Computed values

Crystal; Case; Method; Result
gaseous Ge(triaz)2; triaz: 1,3-diisopropyltriazenido; PBE0-D3(BJ); "dipole moment of the molecule, μ 0.34 D; HOMO level -5.92 eV; calculated HOMO/LUMO gap, ΔE_H-L 5.24 eV; ZPE 1075.7 kJ mol⁻¹; entropy at 298 K and standard pressure 682 J/(mol K); ω of the strongest IR band (harmonic) 3132 cm-1"
single gas-phase pair of neutral Mn and Ru atoms; sign convention: + for a positive Ru end, state: lowest found; scalar-relativistic r2SCAN; "dipole at 0.6 Å internuclear separation -0.55 D; dipole at 0.7 Å internuclear separation -0.60 D; dipole at 0.8 Å internuclear separation -0.48 D; dipole at 0.9 Å internuclear separation -0.86 D; dipole at 1 Å internuclear separation -0.86 D; dipole at 1.1 Å internuclear separation -0.56 D"
gaseous BiF; name: bismuth monofluoride; ωB97M-V without VV10//ωB97X-D3(BJ); permanent dipole moment (PDM) 3.23 D
gaseous Ti(tBu)(NMe2)3; -; PBE0-D3(BJ); "dipole moment of the molecule, μ 1.60 D; HOMO level -5.75 eV; calculated HOMO/LUMO gap, ΔE_H-L 5.29 eV; ZPE 958.3 kJ mol⁻¹; entropy at 298 K and standard pressure 622 J/(mol K); ω of the strongest IR band (harmonic) 2971 cm-1"
gaseous SnCp; name: (cyclopentadienyl)tin; ωB97M-V without VV10//ωB97X-D3(BJ); permanent dipole moment (PDM) 0.39 D
single gas-phase pair of neutral H and Pt atoms; sign convention: + for a positive Pt end, state: lowest found; scalar-relativistic r2SCAN; "dipole at 0.3 Å internuclear separation 0.17 D; dipole at 0.35 Å internuclear separation 0.23 D; dipole at 0.4 Å internuclear separation 0.27 D; dipole at 0.45 Å internuclear separation 0.30 D; dipole at 0.5 Å internuclear separation 0.31 D; dipole at 0.6 Å internuclear separation 0.35 D"
single gas-phase pair of neutral B and Ge atoms; sign convention: + for a positive Ge end, state: lowest found; scalar-relativistic r2SCAN; "dipole at 1.4 Å internuclear separation 0.30 D; dipole at 1.5 Å internuclear separation 0.31 D; dipole at 1.6 Å internuclear separation 0.22 D"
gaseous TaH(CH3)3Cl; -; ωB97X-D3(BJ); electric dipole magnitude 1.07 D